{"formula": "4H-SiC:Pb (P63mc, [Pb] = 1.3×10²¹ cm⁻³, 2.78% of C sites)", "case": "r2SCAN cell dimensions of the dopant-free crystal, periodic neutral dopants, h site 4-fold coordinated by Si, local point group 3m, spin-orbit effects excluded", "xc": "TASK on r2SCAN geometries", "remark": "not checked against measurements; another form is close in energy, and other methods may prefer it", "calculated centroid of the lowest in-gap impurity band above the VBM [eV]": 0.79, "calculated E_min(IB) − E_VBM for the lowest in-gap impurity band [eV]": 0.57, "calculated upper band edge of the lowest dopant band within the bandgap, referenced to the VBM [eV]": 0.86, "occupation of the lowest impurity band in the band gap [%]": 100, "localisation on the Pb atom of the lowest in-gap impurity band [%]": 34, "lead-neighbour weight of the lowest impurity band in the gap [%]": 22}